With DFT (r2SCAN), we obtain for NbGaO₄ (F4̄3m, #216) (remark: without LO-TO splitting) a highest zone-center phonon of 1031 cm⁻¹. With DFT (r2SCAN), we obtain for InHf₂C MAX phase a density of states within about 0.2 eV of the Fermi level of 0.230 states/eV per atom.